Computed values

crystal	system	theory	remark	result
outward hopping of F atoms at the Ti5Si3(0001) surface with Si/Ti termination	weakest-bound F_ads of 5 per cell (10.4 atoms nm⁻²), starting 2.15–4.3 Å below the surface and ending in the first 2.15 Å below it, both at minimum-energy sites, coadsorbates staying on the surface	r2SCAN+rVV10 on rescaled rev-vdW-DF2 geometries	not checked against measurements; the slab may have a lower magnetic state	overall barrier height excluding zero-point energy 1.09 eV
hydroxylated (010) surface of β-Ga2O3, with terminal and bridging OH at 5.8 and 5.8 nm⁻² respectively	etch step *Ga + *OH + HF(g) + HF(g) → *Ga-F + HF(g) + H2O(g) (HF turning OH into H2O, with a second HF as the proton's relay), simulation cell of 1.37 nm²	rev-vdW-DF2//r2SCAN+rVV10	not checked against measurements; a better way to the gas may need less; a higher saddle may lie on the way; the saddle covers only a later part of the step	effective barrier (largest energy rise from an earlier to a later state along the pathway, including desorption) 1.90 eV
hydroxylated α-Al2O3(0001), with 15.3 bridging OH per nm²	reaction O-H* + Ni(iPr-amd)2 → O-Ni(iPr-amd)* + HiPr-amd (first ligand exchange; iPr-amd = N,N'-diisopropylacetamidinato), 1.37 nm² cell	RPBE//r2SCAN+rVV10	r2SCAN+rVV10 missed its lab check on barriers; a higher saddle may lie on the way; a spin crossing wasn't calculated; the path ends above the lowest product, and the step's own rise may be far lower	overall reaction barrier, maximum energy rise from any state to a subsequent state, including product desorption 2.71 eV
a-SiO2 with 4.1 OH/nm²	reaction O-H* + O-Ni(acac)* → (O)2Ni* + Hacac (later ligand exchange; following O-H* + Ni(acac)2 → O-Ni(acac)* + Hacac; the grafted Ni is bonded to one O, one OH and one Si of the surface), A = 1.45 nm² per surface cell	r2SCAN+rVV10	this method missed its lab check on barriers; a second program differs on some of this step's energies; a spin crossing wasn't calculated; a structure isn't fully relaxed; its electronic state is in doubt; one patch of a glass that a learned potential made; the path ends above the lowest product, and the step's own rise may be far lower	overall reaction barrier, maximum energy rise from any state to a subsequent state, including product desorption 2.94 eV
hexagonal La2O3(0001) hydroxylated to 10.0 OH/nm²	reaction O-H* + Zr(NEtMe)4 → O-Zr(NEtMe)3* + HNEtMe (first ligand exchange), A = 1.20 nm² per surface cell	HSE06-D3(BJ)//r2SCAN+rVV10	r2SCAN+rVV10 missed its lab check on barriers; crowded by its periodic images; includes a rearrangement after desorption	overall reaction barrier, maximum energy rise from any state to a subsequent state, including product desorption 0.21 eV
amorphous GaF3 model	ligand transfer F* + Sn(acac)2 → acac* + SnF(acac), which hands acac to a top Ga atom (originally bonded to 5 F), surface area of 1.39 nm² per cell	r2SCAN+rVV10	this method missed its lab check on barriers; a lower path may exist; a more strongly bound state lies off this path; one site of one small amorphous model	overall activation energy with desorption included, taken as the largest climb from any state to a later one 1.13 eV
penetration of atomic oxygen into the silicon-terminated (021) surface of ZrSi2	axes c < a < b, the most weakly bound atom of an adsorbed layer of 4.9 O atoms/nm² (3 per cell), with the others left on the surface, from its most stable site up to 2.58 Å deep to that 2.58 to 5.16 Å deep	rev-vdW-DF2	not checked against measurements	overall barrier height excluding zero-point energy 1.25 eV; zero-point vibrational energy (ZPVE) correction to the barrier height -0.02 eV; pre-exponential factor k_0 of the rate coefficient at 300 °C 7.3e+12 s⁻¹
silicon (100)-(2×1) surface, dimer dangling bonds each saturated by one H	reaction Si-H* + Sb(NMe2)3 → Si-Sb(NMe2)2* + HNMe2 (ligand exchange on a hydrogen-ended surface), A = 1.18 nm² per surface cell	RPBE//r2SCAN+rVV10	not checked against measurements; includes a rearrangement after desorption	overall reaction barrier, maximum energy rise from any state to a subsequent state, including product desorption 1.16 eV
hydroxylated m-HfO2(-111) with 2.3 terminal and 2.3 bridging OH groups per nm²	reaction O-H* + CoCp(CO)2 → O-Co(CO)2* + CpH (first ligand exchange), A = 1.31 nm² per surface cell	r2SCAN+rVV10	this method missed its lab check on barriers; a spin crossing wasn't calculated; the barrier may be largely the molecule's release from another site	overall reaction barrier, maximum energy rise from any state to a subsequent state, including product desorption 1.71 eV
O out-diffusion at the Cu(111) surface	O_sub → O_ads between lowest-energy sites, starting depth ≤ 2.15 Å, weakest-bound of 3 adatoms per cell (5.9 nm⁻²), the rest coadsorbed	BEEF-vdW on rescaled rev-vdW-DF2 geometries	not checked against measurements; a host atom moved far off its site; the saddle leads to a state with another adatom moved	overall barrier height excluding zero-point energy 0.29 eV
C outdiffusion at Ru(10-15) (stepped surface)	1.0 C/nm², most stable site at 2.15–4.3 Å depth → most stable site at depth ≤ 2.15 Å	BEEF-vdW on rescaled rev-vdW-DF2 geometries	the same calculation in rev-vdW-DF2 missed its lab check	overall barrier height excluding zero-point energy 1.51 eV
Ge(111):H with one H per top Ge	etch step (*Ge)SiH3 + H(g) → *Ge• + SiH4(g) (H• breaking the last Si-Ge back bond, from the Si side), surface area of 1.25 nm² per cell	HSE06-D3(BJ)//r2SCAN+rVV10 with a ωB97M-V cluster correction	r2SCAN+rVV10 missed its lab check on barriers; no saddle was found; semilocal DFT tends to lower or remove radicals' barriers	overall activation energy with desorption included, taken as the largest climb from any state to a later one 0.23 eV
α-AlF3(01-12) + 1 AlF3	ligand transfer F* + NbCl5 → Cl* + NbFCl4, which hands Cl to the added Al atom (originally bonded to 5 F), surface area of 1.92 nm² per cell	RPBE//r2SCAN+rVV10	r2SCAN+rVV10 missed its lab check on barriers; a higher saddle may lie on the way; a lower path may exist; a more strongly bound state lies off this path; the barrier may be largely the molecule's release from another site	overall activation energy with desorption included, taken as the largest climb from any state to a later one 0.76 eV
oxygen out-diffusion at the Si-terminated C49-TiSi2(021) surface	axes a < c < b, the most weakly bound atom of an adsorbed layer of 4.9 O atoms/nm² (4 per cell), with the others left on the surface, from its most stable site 2.37 to 4.73 Å deep to that up to 2.37 Å deep	BEEF-vdW on rescaled rev-vdW-DF2 geometries	not checked against measurements; the real surface would probably be partly covered by its own adatoms	overall barrier height excluding zero-point energy 0.59 eV
penetration of atomic boron into the scandium-terminated (010) surface of ScSi	lattice parameters c < a < b, B coverage 1.7 nm⁻², from the lowest-energy surface site to the lowest-energy site no deeper than 2.15 Å	BEEF-vdW on rescaled rev-vdW-DF2 geometries	not checked against measurements	overall barrier height excluding zero-point energy 0.59 eV
bare IrO2(110)	etch step *Ir + *OH + HBr(g) → *Ir-Br + H2O(g) (HBr turning OH into H2O; once the site has reacted with 1 HBr), 1.20 nm² cell	rev-vdW-DF2//r2SCAN+rVV10	not checked against measurements; a better way to the gas may need less; no saddle was found	overall activation energy with desorption included, taken as the largest climb from any state to a later one 2.22 eV